We ran r2SCAN on ScInN2 (Pmmn) and found that its lowest zone-center optical phonon frequency (negative if imaginary) is 117.1 cm-1, its mean phonon thermal conductivity κ_ph at a temperature of 300 K is 13.00 W/(m·K) and its isotopically pure lattice thermal conductivity κ_pure at room temperature, averaged over x, y and z is 13.01 W/(m·K).